When trigonal Li3TlCl2 (P-3m1) is calculated with r2SCAN+rVV10, the minimum ħω_p over polarizations is 0.56 eV, the integrated solar absorptance A_sol of an optically flat surface is 45 %, the Q_LSP (−ε′/ε″) at 633 nm is 0.50, the reflectance at 633 nm is 46 % and the ΔR between polarizations at 633 nm is 45 points.